Simulation summary

compound	symmetry	case	method	density of states within about 0.4 eV of the Fermi energy [states/eV per atom]
hexagonal Nb5Si3	P63/mcm, no. 193	Rh replacing Nb (Rh_Nb) (8-fold site), sublattice concentration 1/20	optB86b-vdW	0.736
orthorhombic V4Mo2MnFe	Pmm2, no. 25	-	HSE12	0.325